DFT results

Within rev-vdW-DF2, the reaction Ir(MeCp)(cod)* → Ir(cyclo[CCH2CH2CHCHCH2CH2CH])(MeCp)* + H* on Ir(111) precovered with 5.0 O per nm² (1.61 nm² cell, cod: 1,5-cyclooctadiene) (remark: this method missed its lab check on clean surfaces' barriers; the clean surface's cell may differ in width; the clean surface's value is doubtful) is found to have a change in transition-state energy from the clean surface, with both energies relative to the gas of 0.41 eV. Within RPBE//rev-vdW-DF2, the reaction MoHCp(CO)3* → MoCp(CO)3* + H* on Mo(110) precovered with 1.7 (Cp) per nm² (1.75 nm² cell) (remark: the clean surface's value is doubtful) is found to have a change in transition-state energy from the clean surface, with both energies relative to the gas of 0.12 eV. Within r²SCAN+rVV10//rev-vdW-DF2, CoH(PF3)4* + H* → Co(PF3)4* + H2* over the Co/Si-terminated (100) face of CoSi at an initial H coverage of 10.2 nm⁻² (surface cell area 1.56 nm²) (remark: the same calculation in rev-vdW-DF2 missed its lab check on clean surfaces' barriers; the slab's lower magnetic state isn't used; the clean surface's cell may differ in width) is found to have a change in transition-state energy from the clean surface, with both energies relative to the gas of 0.63 eV. Al(CH3)2Cl* → Al(CH3)2* + Cl* on I-precovered, Al-terminated Al3Ta(110) (5.7 I/nm²) (surface cell area 1.4 nm²) was studied in optB88-vdW//rev-vdW-DF2 (remark: the same calculation in rev-vdW-DF2 missed its lab check on clean surfaces' barriers; the layer rearranges into a higher form than its reference, and a lower one may exist; the clean surface was searched harder than the layer; it binds differently on the clean surface; the clean surface's value is doubtful), where its change in transition-state energy from the clean surface, with both energies relative to the gas equals 0.38 eV. Within rev-vdW-DF2, H2* → 2 H* on Al/Sc-terminated Al3Sc(111) at 8.6 Cl nm⁻² precoverage (surface cell area 1.16 nm²) (remark: this method missed its lab check on clean surfaces' barriers; it binds differently on the clean surface) is found to have a change in transition-state energy from the clean surface, with both energies relative to the gas of 0.31 eV. the reaction Co(acac)3* → Co(CH3C(O)CHC(CH2)O)(acac)2* + H* on Si-terminated CoSi2(111) precovered with 2.0 acac per nm² (1.49 nm² cell, acac: acetylacetonate) was studied in rev-vdW-DF2 (remark: this method missed its lab check on clean surfaces' barriers; it binds differently on the clean surface), where its change in transition-state energy from the clean surface, with both energies relative to the gas equals 0.37 eV. Within optB88-vdW//rev-vdW-DF2, the dissociation step *Ru(PF3)5 → *Ru(PF3)4 + *PF3 on O/Ru(0001) with 5.0 O atoms per nm² already on the surface (surface cell area 1.59 nm²) (remark: the same calculation in rev-vdW-DF2 missed its lab check on clean surfaces' barriers; the barrier may be too high, as the path starts above the reactants' lowest state; the clean surface's value is doubtful; further bonds break past the saddle) is found to have a change in transition-state energy from the clean surface, with both energies relative to the gas of 0.98 eV. Within rev-vdW-DF2, the reaction H2* → 2 H* on Si-terminated NiSi2(111) precovered with 13.0 Si per nm² (surface cell area 1.15 nm²) (remark: this method missed its lab check on clean surfaces' barriers; the surface itself rearranges; it binds differently on the clean surface) is found to have a change in transition-state energy from the clean surface, with both energies relative to the gas of -0.24 eV. Within r²SCAN+rVV10//rev-vdW-DF2, the reaction Ni(dmap)2* → Ni(CH3N(CH3)CHCH(CH3)O)(dmap)* + H* on Ni/Si-terminated NiSi(111) precovered with 3.9 CH3 per nm² (1.54 nm² cell, dmap: 1-dimethylamino-2-propoxide) (remark: the same calculation in rev-vdW-DF2 missed its lab check on clean surfaces' barriers; the layer rearranges into a higher form than its reference, and a lower one may exist; the clean surface was searched harder than the layer) is found to have a change in transition-state energy from the clean surface, with both energies relative to the gas of 2.07 eV. the reaction SiH3N(CH3)2* → N(CH3)2* + SiH3* on Si-terminated tetragonal MoSi2(112) precovered with 2.4 (CH3)3CN per nm² (1.65 nm² cell) was studied in rev-vdW-DF2 (remark: this method missed its lab check on clean surfaces' barriers; DFT didn't follow the whole path; it binds differently on the clean surface; the clean surface's cell may differ in width), where its change in transition-state energy from the clean surface, with both energies relative to the gas equals 1.70 eV. the dissociation step *Rh(CH2CHCH2)3 → *Rh(CH2CHCH2)2 + *CH2CHCH2 on O/Rh(211) with 7.9 O atoms per nm² already on the surface (surface cell area 1.78 nm²) was studied in r²SCAN+rVV10//rev-vdW-DF2 (remark: the same calculation in rev-vdW-DF2 missed its lab check on clean surfaces' barriers; the slab's lower magnetic state isn't used; it binds differently on the clean surface; the clean surface's value is doubtful), where its change in transition-state energy from the clean surface, with both energies relative to the gas equals 2.55 eV. Within r²SCAN+rVV10//rev-vdW-DF2, the reaction WF6* → WF5* + F* on Si-terminated tetragonal WSi2(112) precovered with 6.4 Cl per nm² (1.24 nm² cell) (remark: the same calculation in rev-vdW-DF2 missed its lab check on clean surfaces' barriers; the layer has a lower arrangement that the search missed; the surface itself rearranges; may include a further rebuilding of the surface; it binds differently on the clean surface; the clean surface's value is doubtful) is found to have a change in transition-state energy from the clean surface, with both energies relative to the gas of 1.49 eV.